Calculated properties

compound, space group, case, functional, remark, result
V7Fe6, R-3m, "(10-11) surface, 4.0 Å film", PBEsol+DMFT, -, largest lasting moment of a d shell in the paramagnet 1.645 μB; largest instantaneous moment of a d shell 2.303 μB; mass enhancement of the quasiparticles 2.724
Mn2Pd6Ag, C2/m, "(100) surface, 8.2 Å film", PBEsol+DMFT, not the ground state, largest lasting moment of a d shell in the paramagnet 4.272 μB; largest instantaneous moment of a d shell 4.327 μB
2H delafossite AlCuO2, -, "sodium incorporated on the copper sublattice (NaCu), 25% Na doping", PBEsol+DMFT, -, largest lasting moment of a d shell in the paramagnet 0.000 μB; largest instantaneous moment of a d shell 0.365 μB
Na2FeBr4, Cmmm, -, PBEsol+DMFT, -, largest lasting moment of a d shell in the paramagnet 3.889 μB; largest instantaneous moment of a d shell 3.904 μB
8H-CSi, -, "palladium incorporated on the silicon sublattice (PdSi) (site 1 of 4), 12.5% Pd doping", PBEsol+DMFT, -, largest lasting moment of a d shell in the paramagnet 0.023 μB; largest instantaneous moment of a d shell 1.009 μB
Co2LaPSi, No. 107, "selenium incorporated on the phosphorus sublattice (SeP), 1 out of 5", PBEsol+DMFT, -, largest lasting moment of a d shell in the paramagnet 0.401 μB; largest instantaneous moment of a d shell 1.407 μB
CNb, No. 187, -, PBEsol+DMFT, -, largest lasting moment of a d shell in the paramagnet 0.122 μB; largest instantaneous moment of a d shell 1.660 μB; mass enhancement of the quasiparticles 1.083
NbSi8Ti6Zr, No. 10, "neutral titanium vacancy (VTi) (site 4 of 4), supercell of 32 atoms", PBEsol+DMFT, -, largest lasting moment of a d shell in the paramagnet 0.214 μB; largest instantaneous moment of a d shell 1.726 μB
Ir4Co, C2/m, -, PBEsol+DMFT, -, largest lasting moment of a d shell in the paramagnet 0.581 μB; largest instantaneous moment of a d shell 1.594 μB
In2O5V, No. 63, -, PBEsol+DMFT, -, largest lasting moment of a d shell in the paramagnet 0.984 μB; largest instantaneous moment of a d shell 1.528 μB
O4PdTc, No. 14, -, PBEsol+DMFT, -, largest lasting moment of a d shell in the paramagnet 0.582 μB; largest instantaneous moment of a d shell 1.806 μB; mass enhancement of the quasiparticles 1.535
NaLa2RuO6, P21/c, "Re substituting for Ru, 1 in 4", PBEsol+DMFT, not the ground state, largest lasting moment of a d shell in the paramagnet 2.434 μB; largest instantaneous moment of a d shell 2.735 μB
Fe2Mg, No. 227, "neutral iron vacancy (VFe), supercell of 24 atoms", PBEsol+DMFT, -, largest lasting moment of a d shell in the paramagnet 1.900 μB; largest instantaneous moment of a d shell 2.390 μB
Co2Rh, No. 227, "iridium incorporated on the rhodium sublattice (IrRh), 1 out of 8", PBEsol+DMFT, -, largest lasting moment of a d shell in the paramagnet 0.878 μB; largest instantaneous moment of a d shell 1.656 μB
MoRu4Al3, P4/mmm, "neutral Al vacancy (site 2 of 3), 32-atom cell", PBEsol+DMFT, -, largest lasting moment of a d shell in the paramagnet 0.088 μB; largest instantaneous moment of a d shell 1.713 μB
Fe2O7PV, -, "slab cut parallel to the (010) plane, thickness ≈ 8 Å, indexed as {11-20} in the underlying hexagonal cell, S substituted for the outermost O", PBEsol+DMFT, -, largest lasting moment of a d shell in the paramagnet 3.782 μB; largest instantaneous moment of a d shell 3.815 μB
AlCu3Ti2, No. 194, "gallium incorporated on the aluminum sublattice (GaAl), 1 out of 6", PBEsol+DMFT, -, largest lasting moment of a d shell in the paramagnet 0.719 μB; largest instantaneous moment of a d shell 1.764 μB
Ag8Cu2Mn, No. 12, -, PBEsol+DMFT, -, largest lasting moment of a d shell in the paramagnet 3.824 μB; largest instantaneous moment of a d shell 3.897 μB
(101) BaBi2Mn2 surface, No. 139, 4.3 Å thick, PBEsol+DMFT, not the ground state, largest lasting moment of a d shell in the paramagnet 3.814 μB; largest instantaneous moment of a d shell 3.903 μB
Cr4InNiSe8, No. 119, -, PBEsol+DMFT, -, largest lasting moment of a d shell in the paramagnet 3.215 μB; largest instantaneous moment of a d shell 3.443 μB
S8V5, No. 12, -, PBEsol+DMFT, -, largest lasting moment of a d shell in the paramagnet 1.881 μB; largest instantaneous moment of a d shell 2.356 μB
(110) AuFeZn surface, No. 129, 8.3 Å thick, PBEsol+DMFT, -, largest lasting moment of a d shell in the paramagnet 2.340 μB; largest instantaneous moment of a d shell 2.611 μB
Al4CoCu2Ru, No. 99, -, PBEsol+DMFT, -, largest lasting moment of a d shell in the paramagnet 0.218 μB; largest instantaneous moment of a d shell 1.336 μB
BMn2Rh6, No. 225, "neutral hydrogen interstitial (H_i), supercell of 36 atoms", PBEsol+DMFT, -, largest lasting moment of a d shell in the paramagnet 3.929 μB; largest instantaneous moment of a d shell 4.045 μB